Relaxed structures from a DFT study of CH3N(CH2)CH2CH2N adsorbed on Al-terminated Ni2Al3(10-11)

They can include metastable forms and reference structures, such as a clean host or a free molecule. Learned potentials proposed many of the starting structures, and made any amorphous part.

A slab (Al60C4H9N2Ni30), relaxed in rev-vdW-DF2 with the first 50 atoms held:
105
Lattice="11.7163 0 0 -5.5533 10.3166 0 0 0 25" pbc="T T F"
Al 5.361 1.13 6
Al 1.908 3.193 6
Al -1.546 5.256 6
Al 6.716 7.32 6
Al 3.262 9.383 6
Al 2.685 0.572 6.107
Al 8.154 1.882 6.054
Al -0.769 2.635 6.107
Al 4.7 3.946 6.054
Al 7.493 4.698 6.107
Al 1.246 6.009 6.054
Al 4.039 6.762 6.107
Al -2.208 8.072 6.054
Al 0.585 8.825 6.107
Al 6.055 10.136 6.054
Ni 9.837 0.777 7.418
Ni 6.383 2.841 7.418
Ni 2.929 4.904 7.418
Ni -0.524 6.967 7.418
Ni -3.978 9.031 7.418
Ni 7.162 0.221 7.528
Ni 3.708 2.284 7.528
Ni 0.254 4.348 7.528
Ni -3.2 6.411 7.528
Ni 5.063 8.474 7.528
Al 2.598 0.427 8.839
Al -0.856 2.49 8.839
Al 7.407 4.553 8.839
Al 3.953 6.617 8.839
Al 0.499 8.68 8.839
Al 5.391 1.179 8.892
Al 8.184 1.932 8.946
Al 1.937 3.243 8.892
Al 4.73 3.995 8.946
Al -1.517 5.306 8.892
Al 1.276 6.059 8.946
Al 6.746 7.369 8.892
Al -2.178 8.122 8.946
Al 3.292 9.433 8.892
Al 6.085 10.185 8.946
Ni 7.074 0.074 10.257
Ni 3.62 2.138 10.257
Ni 0.166 4.201 10.257
Ni -3.287 6.264 10.257
Ni 4.975 8.328 10.257
Ni 0.945 1.582 10.366
Ni 9.207 3.645 10.366
Ni 5.753 5.708 10.366
Ni 2.299 7.771 10.366
Ni -1.155 9.835 10.366
Al 4.663 3.862 11.645
Al -2.266 8.002 11.633
Al 6.003 10.067 11.636
Al 2.603 0.46 11.726
Al 8.101 1.786 11.684
Al 7.407 4.552 11.697
Al -1.506 5.362 11.731
Al 1.194 5.912 11.653
Al 3.974 6.638 11.714
Al 0.515 8.716 11.705
Al 3.327 9.486 11.724
Al 5.422 1.23 11.762
Al -0.82 2.534 11.762
Al 1.978 3.278 11.761
Al 6.768 7.409 11.774
Ni 9.855 0.866 13.223
Ni 9.127 3.461 13.199
Ni 5.626 5.53 13.214
Ni -0.485 7.03 13.231
Ni 2.18 7.589 13.171
Ni -1.263 9.649 13.205
Ni 0.823 1.395 13.25
Ni 6.469 2.915 13.31
Ni 2.993 4.982 13.26
Ni -3.937 9.123 13.272
Al 5.459 1.063 14.434
Al 4.536 3.621 14.417
Al 7.578 4.835 14.395
Al -1.472 5.191 14.405
Al -2.404 7.745 14.395
Al 0.563 8.783 14.436
Al 3.169 9.418 14.366
Al 5.839 9.864 14.389
Al 2.763 0.657 14.491
Al 1.85 3.201 14.454
Al 1.126 5.777 14.471
Al 4.032 6.846 14.498
Al 6.658 7.329 14.487
Al 8.11 1.753 14.627
Al -0.809 2.537 14.696
N 1.519 10.291 15.323
N 8.721 1.933 16.619
C 10.208 2.296 16.62
C 1.611 10.31 16.814
H 8.136 3.945 16.925
H 3.757 10.254 16.904
H 6.314 0.551 17.248
C 8.496 0.599 17.245
H 10.751 1.511 17.172
H -1.389 3.223 17.203
H 1.559 9.287 17.23
H 6.866 2.746 17.291
C 7.943 2.954 17.363
H 8.568 0.685 18.345
H 8.254 2.967 18.422

A slab (Al60C4H9N2Ni30), relaxed in rev-vdW-DF2 with the first 50 atoms held:
105
Lattice="11.7163 0 0 -5.5533 10.3166 0 0 0 25" pbc="T T F"
Al 5.361 1.13 6
Al 1.908 3.193 6
Al -1.546 5.256 6
Al 6.716 7.32 6
Al 3.262 9.383 6
Al 2.685 0.572 6.107
Al 8.154 1.882 6.054
Al -0.769 2.635 6.107
Al 4.7 3.946 6.054
Al 7.493 4.698 6.107
Al 1.246 6.009 6.054
Al 4.039 6.762 6.107
Al -2.208 8.072 6.054
Al 0.585 8.825 6.107
Al 6.055 10.136 6.054
Ni 9.837 0.777 7.418
Ni 6.383 2.841 7.418
Ni 2.929 4.904 7.418
Ni -0.524 6.967 7.418
Ni -3.978 9.031 7.418
Ni 7.162 0.221 7.528
Ni 3.708 2.284 7.528
Ni 0.254 4.348 7.528
Ni -3.2 6.411 7.528
Ni 5.063 8.474 7.528
Al 2.598 0.427 8.839
Al -0.856 2.49 8.839
Al 7.407 4.553 8.839
Al 3.953 6.617 8.839
Al 0.499 8.68 8.839
Al 5.391 1.179 8.892
Al 8.184 1.932 8.946
Al 1.937 3.243 8.892
Al 4.73 3.995 8.946
Al -1.517 5.306 8.892
Al 1.276 6.059 8.946
Al 6.746 7.369 8.892
Al -2.178 8.122 8.946
Al 3.292 9.433 8.892
Al 6.085 10.185 8.946
Ni 7.074 0.074 10.257
Ni 3.62 2.138 10.257
Ni 0.166 4.201 10.257
Ni -3.287 6.264 10.257
Ni 4.975 8.328 10.257
Ni 0.945 1.582 10.366
Ni 9.207 3.645 10.366
Ni 5.753 5.708 10.366
Ni 2.299 7.771 10.366
Ni -1.155 9.835 10.366
Al 4.653 3.856 11.643
Al 1.186 5.938 11.641
Al -2.252 8.016 11.614
Al 2.633 0.469 11.749
Al 8.112 1.8 11.652
Al -0.853 2.498 11.705
Al 1.963 3.297 11.71
Al 7.416 4.56 11.703
Al 3.974 6.671 11.739
Al 6.794 7.411 11.729
Al 0.511 8.707 11.723
Al 5.992 10.024 11.707
Al 5.418 1.217 11.784
Al -1.5 5.347 11.784
Al 3.31 9.487 11.765
Ni 0.863 1.388 13.16
Ni 9.092 3.461 13.208
Ni 2.97 4.974 13.215
Ni 5.638 5.548 13.17
Ni 2.19 7.595 13.197
Ni -3.979 9.125 13.249
Ni 9.928 0.846 13.326
Ni 6.441 2.929 13.294
Ni -0.461 7.054 13.284
Ni -1.279 9.645 13.255
Al 1.962 3.123 14.328
Al -2.492 7.66 14.277
Al 7.975 1.552 14.421
Al -0.697 2.707 14.435
Al 4.582 3.765 14.426
Al 7.558 4.878 14.431
Al 1.12 5.727 14.438
Al 6.497 7.436 14.386
Al 5.283 1.162 14.479
Al -1.511 5.209 14.501
Al 0.667 8.947 14.476
Al 3.405 9.293 14.451
Al 2.666 0.476 14.605
Al 3.973 6.691 14.572
Al 6.051 10.132 14.803
N 3.575 2.238 15.303
N 2.225 0.107 16.605
H -3.762 8.349 16.631
C 0.725 0.353 16.658
H 0.569 1.436 16.791
C 3.303 2.378 16.767
H 2.424 3.035 16.929
H -2.033 8.761 16.908
C -3.075 9.056 17.112
H 4.148 2.865 17.29
C 3.076 1.023 17.424
H 4.053 0.521 17.525
H -5.228 10.168 17.559
H -3.254 9.027 18.201
H 2.638 1.137 18.432

A slab (Al60C4H9N2Ni30), relaxed in rev-vdW-DF2 with the first 50 atoms held:
105
Lattice="11.7163 0 0 -5.5533 10.3166 0 0 0 25" pbc="T T F"
Al 5.361 1.13 6
Al 1.908 3.193 6
Al -1.546 5.256 6
Al 6.716 7.32 6
Al 3.262 9.383 6
Al 2.685 0.572 6.107
Al 8.154 1.882 6.054
Al -0.769 2.635 6.107
Al 4.7 3.946 6.054
Al 7.493 4.698 6.107
Al 1.246 6.009 6.054
Al 4.039 6.762 6.107
Al -2.208 8.072 6.054
Al 0.585 8.825 6.107
Al 6.055 10.136 6.054
Ni 9.837 0.777 7.418
Ni 6.383 2.841 7.418
Ni 2.929 4.904 7.418
Ni -0.524 6.967 7.418
Ni -3.978 9.031 7.418
Ni 7.162 0.221 7.528
Ni 3.708 2.284 7.528
Ni 0.254 4.348 7.528
Ni -3.2 6.411 7.528
Ni 5.063 8.474 7.528
Al 2.598 0.427 8.839
Al -0.856 2.49 8.839
Al 7.407 4.553 8.839
Al 3.953 6.617 8.839
Al 0.499 8.68 8.839
Al 5.391 1.179 8.892
Al 8.184 1.932 8.946
Al 1.937 3.243 8.892
Al 4.73 3.995 8.946
Al -1.517 5.306 8.892
Al 1.276 6.059 8.946
Al 6.746 7.369 8.892
Al -2.178 8.122 8.946
Al 3.292 9.433 8.892
Al 6.085 10.185 8.946
Ni 7.074 0.074 10.257
Ni 3.62 2.138 10.257
Ni 0.166 4.201 10.257
Ni -3.287 6.264 10.257
Ni 4.975 8.328 10.257
Ni 0.945 1.582 10.366
Ni 9.207 3.645 10.366
Ni 5.753 5.708 10.366
Ni 2.299 7.771 10.366
Ni -1.155 9.835 10.366
Al 8.117 1.796 11.642
Al 4.644 3.86 11.64
Al 1.188 5.935 11.648
Al 6.025 10.061 11.632
Al 5.423 1.227 11.73
Al -0.835 2.508 11.723
Al 7.441 4.593 11.728
Al 3.952 6.635 11.699
Al 6.762 7.429 11.733
Al -2.272 7.97 11.703
Al 0.508 8.694 11.712
Al 2.621 0.478 11.753
Al 1.958 3.29 11.761
Al -1.48 5.345 11.763
Al 3.322 9.47 11.775
Ni 6.433 2.925 13.229
Ni 9.106 3.461 13.191
Ni 5.658 5.54 13.158
Ni 2.184 7.589 13.206
Ni -1.281 9.674 13.178
Ni 9.884 0.87 13.286
Ni 0.848 1.371 13.265
Ni 2.976 4.999 13.27
Ni -0.495 7.066 13.305
Ni -3.904 9.077 13.252
Al 5.852 9.747 14.34
Al 5.294 1.159 14.37
Al 7.972 1.645 14.442
Al 1.984 3.129 14.429
Al 4.599 3.776 14.419
Al 1.061 5.698 14.424
Al 4.125 6.874 14.44
Al 6.827 7.228 14.406
Al -0.698 2.743 14.477
Al 7.493 4.674 14.536
Al -1.638 5.297 14.452
Al 0.6 8.911 14.46
Al 3.207 9.389 14.486
Al 2.659 0.488 14.618
Al -2.245 7.981 14.725
N 3.721 2.191 15.297
C -2.426 8.705 16.644
N -2.794 10.189 16.617
C 3.77 2.143 16.789
H 4.797 0.261 16.927
H -4.858 9.798 16.878
C 3.832 0.691 17.249
H 1.178 1.16 17.249
H 2.897 2.664 17.224
H 4.669 2.658 17.178
H -3.234 8.169 17.165
C 1.48 0.105 17.331
H -1.523 8.588 17.266
H 3.772 0.603 18.349
H -3.969 10.141 18.393
